{"formula": "InMe3 adsorbed on fluorinated anatase TiO2(101), with 5.2 terminal F and 5.2 bridging F per nm²", "case": "molecular adsorption, coverage 0.86 nm⁻²", "xc": "r²SCAN+rVV10", "remark": "the gap nearly closes, so it's sensitive to the cell and method; at best metastable, as a reacted form is lower in r2SCAN+rVV10", "net Bader charge of the adsorbate [e]": 0.92, "vacuum energy level shift on adsorption [eV]": -2.25, "unsigned net spin moment of the adsorbate by Hirshfeld population analysis [Bohr magnetons]": 0.98}
{"formula": "amorphous 5:1:3 indium-gallium-zinc oxide", "case": "O atom (neighbours Zn at 1.88 Å (which has 4 O), Ga at 1.90 Å (4 O), Zn at 1.96 Å (4 O), Zn at 2.04 Å (4 O)), melt-quench model no. 2, without defects, 1 eV smearing, energy calibration from the experimental ZnO peak position", "xc": "r²SCAN with a full core hole", "remark": "not checked against measurements; a learned potential made the glass", "O K-edge XAS peak cross-section (1st of 3 peaks) [Mb]": 1.35, "absolute height of the 2nd of 3 peaks in the oxygen K-edge absorption spectrum [Mb]": 0.48, "O K-edge XAS peak height (absolute cross section, 3rd of 3 peaks) [Mb]": 0.40}
{"formula": "hexagonal close-packed zinc metal", "case": "r²SCAN geometry", "xc": "r²SCAN + Boltzmann transport with a constant mean free path", "remark": "this method missed its lab check; a component's sign depends on the scattering that is assumed", "low-field Hall coefficient R_0 for H ∥ a at T = 295 K [×10⁻¹⁰ m³/C]": 0.509, "ordinary weak-field Hall coefficient at 295 K with the field along the c axis (negative for electron-like carriers) [×10⁻¹⁰ m³/C]": 3.50, "295 K ordinary Hall coeff. (low field, avg. over directions, − for electrons, + for holes) [×10⁻¹⁰ m³/C]": 1.50}
{"formula": "gaseous In(OH)2", "case": "name: dihydroxoindium", "xc": "ωB97M-V//ωB97X-D3(BJ)", "In 5s component of the MO emptied upon vertical ionization [%]": 45, "O 2p component of the MO emptied upon vertical ionization [%]": 33, "In 5p component of the MO emptied upon vertical ionization [%]": 15, "fraction of the vertically ionized orbital outside the occupied free-atom shells [%]": 6, "r_rms (ionized orbital, vertical ionization) [Å]": 1.9}
{"formula": "amorphous SiO2 with 4.1 Si-CH3 per nm²", "case": "N atom (bonded to 3 C; one of 2 alike) of intact adsorbed 1,3-dimethylimidazol-2-ylidene, coverage 0.69 per nm²", "xc": "PBEsol ΔSCF on r²SCAN+rVV10 geometries", "remark": "its lab check passed, but had no case like this; one small patch, and a learned potential made the glass", "nitrogen 1s ionisation energy referred to the adsorbate-free surface's vacuum level after calibration against a single measured line [eV]": 406.58}
{"formula": "SiClOC(CH3)(CHC(CH3)(O))(a) → SiOC(CH3)(CHC(CH3)(O))(a) + Cl(a) on NiSi (111) with Ni/Si termination", "xc": "optB88-vdW//rev-vdW-DF2", "remark": "not checked against measurements; the surface itself rearranges", "energy change of the surface reaction, each species adsorbed on its own [eV]": -0.31}
{"formula": "zinc-blende gallium monoarsenide", "sg": "F-43m, cubic", "case": "complex formed by a Si atom occupying an As lattice site and an interstitial H atom, charge 0, nearly C3v symmetry, local vibrational mode: the 3rd highest of 6, mainly a stretch of Ga-Si", "xc": "RPBE at r²SCAN's lattice", "ω_harm (64-site cell, 1 k-point) [1/cm]": 466}
{"formula": "InGaZnO4 (amorphous)", "case": "Zn atom (bonded to 3 O; to 4 O without the defect; 2.24 Å from the defect) at an O vacancy (charge 0; the missing O was bonded to 1 In, 1 Ga and 1 Zn; nearest metals In at 1.6 Å, Ga at 1.7 Å, Zn at 2.2 Å, Zn at 3.0 Å and Ga at 3.6 Å)", "xc": "r²SCAN", "remark": "such values missed their lab check; a learned potential made the glass", "C_Q(⁶⁷Zn) [MHz]": 48.3, "asymmetry parameter η of the electric field gradient tensor": 0.41}
{"formula": "Mn at the Σ9 (221)[1-10] symmetric tilt grain boundary in fcc Ir", "case": "substituting on the most open Ir site, one solute atom per 0.89 nm²", "xc": "r²SCAN", "remark": "this method missed its lab check", "E_seg vs. substitutional solute in bulk Ir (E_seg < 0: segregation favored) [eV]": -0.07}
{"formula": "the gas-phase reaction Hf(NHtBu)4 → Hf(NH2)(NHtBu)3 + Me2C=CH2", "xc": "transition-state theory on ωB97M(2)//PBE0-D3(BJ)", "remark": "not checked against measurements", "log10 of the high-pressure-limit rate constant in s⁻¹ at 200 °C": -19.3, "log10 of the high-pressure-limit rate constant in s⁻¹ at 300 °C": -13.6, "log10 of the high-pressure-limit rate constant in s⁻¹ at 400 °C": -9.5}
{"formula": "clean Mo(110) compared with amorphous Ta2O5 with an OH density of 4.7 nm⁻²", "case": "initial uptake of MoO2Cl2 after the inhibitor 3-hexyne (100 Pa; a full layer wherever it stays), p_precursor = 10 Pa", "xc": "transition-state theory on optB88-vdW//r²SCAN+rVV10 (no better than guessing on published processes)", "remark": "r2SCAN+rVV10 missed its lab check on sticking probabilities; first steps on ideal surfaces, not a film's selectivity; one patch of a glass that a learned potential made; the slab has a lower form; this approach missed its lab check on selectivity; uptake on Mo(110) is rough; uptake on Ta2O5 may be too high", "log10[uptake rate on Mo(110) / uptake rate on Ta2O5] at 250 °C": -5.3, "log10[uptake rate on Mo(110) / uptake rate on Ta2O5] at 400 °C": -5.2, "log10[uptake rate on Mo(110) / uptake rate on Ta2O5] at 550 °C": -5.2}
{"formula": "the gas-phase dissociation Mo(O)H⁺ → MoH⁺ + O", "xc": "ωB97M-V//ωB97X-D3(BJ)", "remark": "not checked against measurements", "E_diss at 0 K [eV]": 5.42}
{"formula": "elemental ruthenium", "sg": "P63/mmc, hexagonal", "case": "isolated 1.17 nm thick (10-10) slab, 10 atomic layers thick, outermost Ru layer on each side 0.78 Å from the subsurface layer before relaxation", "xc": "r²SCAN", "remark": "not checked against measurements; magnetic here, unlike the bulk, perhaps spuriously", "energy per atom relative to the bulk crystal at 0 K [eV atom⁻¹]": 0.456, "excess energy per unit nominal surface area at 0 K [J/m²]": 3.16}
{"formula": "P42/nmc tetragonal HfO2 containing 9.38% cerium on the metal sites", "case": "fully relaxed Hf29Ce3O64 supercell, one special quasi-random structure", "xc": "r²SCAN", "remark": "not checked against measurements", "average high-frequency dielectric constant ε_∞": 4.97}
{"formula": "the reaction Ni(CH2CHCH2)2(g) + 6 SiH2Cl2(g) → NiSi2(s) + 4 SiHCl3(g) + 2 CH3CHCH2(g) + 3 H2(g)", "xc": "CCSD(T) with measured sublimation enthalpies and rev-vdW-DF2's formation energy of the solid", "reaction enthalpy ΔH at T = 298 K [eV]": -3.17}
{"formula": "the reaction Mo(CH3NCH2)(N(CH3)2)* → Mo(N(CH3)2)* + CH3NCH2* on Si-terminated Mo3Si(110)", "xc": "optB88-vdW//rev-vdW-DF2", "remark": "the same calculation in rev-vdW-DF2 missed its lab check", "forward barrier E_a,fwd, referenced to the adsorbed reactant [eV]": 1.17}
{"formula": "beta′-MgAg", "case": "r²SCAN geometry", "xc": "HSE", "specific Sharvin conductance, (001) plane [×10¹⁵ S/m²]": 0.797, "specific Sharvin conductance, (110) plane [×10¹⁵ S/m²]": 0.802, "specific Sharvin conductance, (111) plane [×10¹⁵ S/m²]": 0.855}
{"formula": "gaseous Te(SH)⁺", "case": "triplet, cation of: (sulfanyl)tellurium", "xc": "B2GP-PLYP-D3(BJ)//ωB97X-D3(BJ)", "remark": "the singlet is spin-contaminated, so the true gap may differ much; a ground state's spin is unsure", "E_el(S = 0) − E_el(S = 1) [eV]": 0.16}
{"formula": "Sc-substituted Pbca ZrO2 (antipolar orthorhombic), Sc/(all cations) = 6.25%, compensating O vacancy site fraction = 1.56%", "case": "in-plane cell vectors of the polar phase's (111) plane scaled by -3% biaxial strain, own orientation of lowest energy, one special quasi-random Zr30Sc2O63 cell", "xc": "GGA-PBEsol", "remark": "not checked against measurements", "energy above the polar Pca2_1 film [meV per formula unit]": -14.0}
{"formula": "TiN(111), with a full layer of O in the places of the next N, and H on one O in three", "case": "reaction O-H* + HfCp2Me2 → O-Hf(C5H5)2Me* + CH4 (HfCp2Me2 = bis(cyclopentadienyl)dimethylhafnium), 0.93 nm² cell", "xc": "rev-vdW-DF2//r²SCAN+rVV10", "remark": "not checked against measurements", "ΔE_r for non-interacting reactants going to non-interacting products [eV]": -1.69}
{"formula": "native-oxide model for ruthenium consisting of a disordered RuO2 layer on Ru(0001) with 3.8 OH per square nanometre", "case": "full inhibitor layer of acetylacetone (enol) (bound by Hacac + OH* → C5H7O2* + H2O), 1.57 nm² periodic slab, molecular surface concentration 2.5 nm⁻²", "xc": "r²SCAN+rVV10", "remark": "one patch of a glass that a learned potential made; sensitive to the site", "diameter of the largest hole left once the weakest-bound molecule is removed [Å]": 6.7, "vdW surface coverage fraction": 0.71, "widest opening diameter [Å]": 3.9, "mean height of the topmost atoms of the molecules above the surface [Å]": 4.0}
{"formula": "B33 HfNi", "sg": "Cmcm", "case": "r2SCAN structure, axes a < c < b", "xc": "PBEsol + Boltzmann transport with a constant mean free path", "remark": "the same calculation in r2SCAN missed its lab check", "apparent carrier concentration from the magnitude of the mean Hall coefficient at 295 K [×10²² cm⁻³]": 16.0, "Hall mobility at 295 K normalized to a 1 nm mean free path [cm² V⁻¹ s⁻¹]": 0.278}
{"formula": "unsupported (-101) nanosheet comprising 8 cationic layers of m-ZrO2 (P21/c)", "case": "after adsorption of 3 HF per 35 Å² on each of the two surfaces", "xc": "LDA on r²SCAN+rVV10 geometries", "remark": "not checked against measurements", "surface energy per unit area (mean of both faces, relative to the crystal and free HF at 0 K) [J/m²]": -1.19, "energy above the monoclinic bulk (space group P21/c), with HF referenced to the free molecule at 0 K [meV per cation]": -328.5, "ΔE_ads per HF vs. the bare slab (exothermic if negative) [eV]": -1.992}
{"formula": "2-atom Ru cluster on β-Si3N4(10-10) with 4.5 NH2 and 4.5 NH per nm²", "case": "putative global minimum, unreacted with the surface", "xc": "r²SCAN+rVV10", "remark": "this method missed its lab check; may include a change of the surface itself", "ΔE per atom relative to bulk metal [eV]": 4.09, "per-atom atomization energy of the supported cluster, to free atoms and the bare surface [eV]": 2.58}
{"formula": "amorphous 2:1:1 indium-gallium-zinc oxide", "case": "Ga atom (bonded to 4 O; 3.93 Å from the defect) at an O vacancy (charge +2; the missing O was bonded to 4 In; nearest metals In at 2.1 Å, In at 2.2 Å, In at 2.6 Å, In at 2.9 Å and In at 3.5 Å)", "xc": "LAK on r²SCAN geometries", "remark": "such values missed their lab check; a learned potential made the glass", "gallium-71 quadrupolar coupling C_Q [MHz]": -6.4}
{"formula": "the reaction SiCl3N(C(CH3)(NCH3))(CH3)* → SiCl2N(C(CH3)(NCH3))(CH3)* + Cl* on Si-terminated MnP-type RhSi(011) (axes b < a < c)", "xc": "rev-vdW-DF2", "remark": "this method missed its lab check; the saddle is mainly another motion than the bond's breaking", "E_TS − E(gas-phase reactant) [eV]": -0.84}
{"formula": "gas-phase dissociative ionization e⁻ + AsH(OMe) → As(OMe)⁺ + H + 2 e⁻", "xc": "CCSD(T)//ωB97X-D3(BJ)", "remark": "not checked against measurements", "thermochemical onset at 0 K [eV]": 10.82}
{"formula": "near-interface O vacancy in SiO2/4H-SiC(11-20)", "case": "0.6 Å into the amorphous SiO2 from interface 1, at a site bonded to 2 Si, Fermi level at the VBM of 4H-SiC, against O2 molecules", "xc": "HISS", "remark": "one site in one model; not checked against measurements", "formation energy, charge state +2 [eV]": 4.53, "formation energy, charge state +1 [eV]": 4.86, "formation energy, charge state 0 [eV]": 5.19}
{"formula": "P-doped Si3Ge (P-4m2, 6.25% of Ge sites substituted, 7.5×10²⁰ cm⁻³)", "case": "ordered alloy, periodically repeated neutral dopants, lattice constants fixed at the undoped r2SCAN values, no SOC", "xc": "TASK on r²SCAN geometries", "remark": "not checked against measurements", "zone-folding-corrected Fermi velocity ratio v_F(doped)/v_F(undoped band)": 0.98, "retained spectral weight (unfolded band, Fermi surface) [%]": 96, "P contribution to the band at the Fermi level [%]": 3.8, "contribution of the replaced host atom to the band at the Fermi surface before doping [%]": 1.6}
{"formula": "pentamolybdenum trisilicide", "sg": "I4/mcm, tetragonal", "case": "C atom occupying a Si lattice site, Si (4a) site", "xc": "LAK + defect scattering theory", "remark": "not checked against measurements", "Tr(Δρ_0)/(3c) (c → 0) [μΩ cm per at.%]": 12.3}
{"formula": "the product complex of the gas-phase oxygen transfer CoCp(CO) + N2O → CoOCp(CO) + N2", "case": "triplet", "xc": "PW6B95-D3(BJ)//ωB97X-D3(BJ)", "remark": "not checked against measurements", "enthalpy minus the summed enthalpies of the isolated reactants, all at 298 K [kJ/mol]": -111.5}
{"formula": "the gas-phase dissociative ionization e⁻ + GePhCl3 → GeCl3⁺ + Ph + 2 e⁻", "xc": "B2GP-PLYP-D3(BJ)//ωB97X-D3(BJ)", "remark": "not checked against measurements", "thermochemical onset at 0 K [eV]": 12.32}